SevenNet-l3i5 (machine-learned potential) gives AlCr5 in Cmmm a lowest Γ-point phonon frequency excluding acoustic modes (imaginary reported as negative) of 88.13 1/cm. PBEsol gives Al5Ni in P-3m1 a lowest Γ-point phonon frequency excluding acoustic modes (imaginary reported as negative) of 81.74 1/cm. MACE-MPA-0 (machine-learned potential) gives Rh5Ti6V in Cmmm a lowest Γ-point phonon frequency excluding acoustic modes (imaginary reported as negative) of 91.18 1/cm. PET-OMat-S (machine-learned potential) predicts that AuPdPtTi in I-4m2 has a lowest Γ-point phonon frequency excluding acoustic modes (imaginary reported as negative) of 119.5 1/cm. EAM (force field) predicts that Co2Fe3Pt in P-3m1 has a lowest Γ-point phonon frequency excluding acoustic modes (imaginary reported as negative) of 120.9 1/cm. PBEsol gives Au3Ba2 in R-3m a lowest Γ-point phonon frequency excluding acoustic modes (imaginary reported as negative) of 39.86 1/cm. PET-OMAD-S (machine-learned potential) predicts that C3Nb2Zr2 in C2/m has a lowest Γ-point phonon frequency excluding acoustic modes (imaginary reported as negative) of 190.7 1/cm. MACE-MPA-0 (machine-learned potential) predicts that Co5Hf4Zr in P4/mmm has a lowest Γ-point phonon frequency excluding acoustic modes (imaginary reported as negative) of 35.91 1/cm. rVV10 gives Br6NaTa in C2/m a lowest Γ-point phonon frequency excluding acoustic modes (imaginary reported as negative) of 32.10 1/cm. PBEsol gives Bi2O2Se in C2/c a lowest Γ-point phonon frequency excluding acoustic modes (imaginary reported as negative) of 49.48 1/cm. MACE-MPA-0 (machine-learned potential) predicts that AgCoF4 in Cmmm (remark: not the ground state) has a lowest Γ-point phonon frequency excluding acoustic modes (imaginary reported as negative) of 73.36 1/cm. PBEsol predicts that Al2InP2Sb in Imm2 has a lowest Γ-point phonon frequency excluding acoustic modes (imaginary reported as negative) of 56.07 1/cm.